Simulation summary

According to rigid-ion Morse (force field), MgZn2O3 in #119 (-1.2% (001) biaxial strain) has an atomic volume of 11.7 Å^3/atom.
According to r2SCAN, Sn2GeC in #115 (+2% (001) biaxial strain) (remark: doubtful) has a DOS near E_F (about ±0.2 eV) of 0.084 states/eV per atom.